Ziman's formula (on r²SCAN's electron-phonon coupling, with PBEsol's spin-orbit correction) gives ZrHf2ScC4 (R-3m, no. 166) (spin-orbit: if heavy) a phonon-limited temperature coefficient of resistivity α (300 K) of 0.503 % per K.
Ziman's formula (on r²SCAN's electron-phonon coupling, with PBEsol's spin-orbit correction) predicts that Be2PtPd (Fm-3m, no. 225) (spin-orbit: if heavy) has a phonon-limited temperature coefficient of resistivity α (300 K) of 0.407 % per K.
Ziman's formula (on r²SCAN's electron-phonon coupling, with PBEsol's spin-orbit correction) gives TaV3B6 (Amm2) (spin-orbit: if heavy) a phonon-limited temperature coefficient of resistivity α (300 K) of 0.465 % per K.
Ziman's formula (on r²SCAN's electron-phonon coupling, with PBEsol's spin-orbit correction) predicts that Hf4BeB7 (P-6m2) (spin-orbit: if heavy) has a phonon-limited temperature coefficient of resistivity α (300 K) of 0.485 % per K.